When interstitial H in TiGeO4 in P21/c is calculated with r2SCAN with HSE06 band edges (remark: further charges may be stable), the emission FWHM at 300 K for hole capture in charge state 0 is 0.58 eV.
When a v_Bi center in BiIn2GaS6 in P2_1/m is calculated with r2SCAN+rVV10 with HSE06 band edges, the emission FWHM at 300 K for electron capture in charge state -2 is 0.49 eV.